According to TM, C3H9ClSi in P21/m (remark: doubtful) has a hole eff. mass (directional harmonic avg.) of 2.160 m₀. At the TASK level, palmierite-type Nb2Ba3O8 in R-3m shows a hole eff. mass (directional harmonic avg.) of 1.648 m₀. According to SCAN, TaPbNO2 in P4/mmm has a hole eff. mass (directional harmonic avg.) of 0.317 m₀. According to LAK, Y3InS6 in Cmc21 (-0.75% uniaxial strain along [100]) (remark: doubtful) has a hole eff. mass (directional harmonic avg.) of 0.700 m₀. At the DFT (PBEsol) level, HfLu2SrO6 in R-3 shows a hole eff. mass (directional harmonic avg.) of 3.148 m₀, a G_VRH of 64.86 GPa, a Young's modulus (Voigt–Reuss–Hill average) of 165.9 GPa, a c11 of 246.3 GPa and a c12 of 103.4 GPa. At the optB88-vdW level, thallous nitrite in P3121 (under biaxial strain of +2.4% in the (0001) plane) (remark: doubtful) shows a hole eff. mass (directional harmonic avg.) of 5.234 m₀. At the DFT (PBEsol) level, Cd2SnSe3S in Cm shows a hole eff. mass (directional harmonic avg.) of 0.308 m₀. According to DFT (r2SCAN), RbCrTe2 in C2/c has a hole eff. mass (directional harmonic avg.) of 2.417 m₀ and a maximum local spin moment of 3.097 Bohr magnetons. At the MS0 level, Al3In3P4As2 in P3m1 (under biaxial strain of +1% in the (0001) plane) shows a hole eff. mass (directional harmonic avg.) of 0.273 m₀, an E_strain of 2.199 meV/atom and a mean in-plane normal stress in the tension-positive convention of 1.569 GPa. At the mTASK level, Bi2PS2 in C2/m shows a hole eff. mass (directional harmonic avg.) of 0.318 m₀. According to PBEsol+D3(BJ), SnMg2K4Si in Amm2 (remark: doubtful: the gap is so narrow that the bands may be inverted) has a hole eff. mass (directional harmonic avg.) of 0.852 m₀. At the rev-vdW-DF2 level, SbOBr in P4/nmm (+3% biaxial strain in the (001) plane) shows a hole eff. mass (directional harmonic avg.) of 0.853 m₀, an E_strain of 16.07 meV/atom and a mean in-plane normal stress in the tension-positive convention of 4.187 GPa. At the r2SCAN+D3(BJ) level, C19H14F6N2 in P-1 (at p = 1 GPa) (remark: doubtful) shows a hole eff. mass (directional harmonic avg.) of 3.795 m₀. According to DFT (r2SCAN), SrO2 in I4/mmm (at 12 GPa) (remark: doubtful) has a hole eff. mass (directional harmonic avg.) of 2.236 m₀. According to HSE06+D3, Ga2ScB3N6 in P-62m (on the lattice of Ga2AlB3N6) (remark: doubtful) has a hole eff. mass (directional harmonic avg.) of 0.961 m₀. According to DFT-LDA, AuAgN2O6 in P2 (remark: doubtful) has a hole eff. mass (directional harmonic avg.) of 1.813 m₀.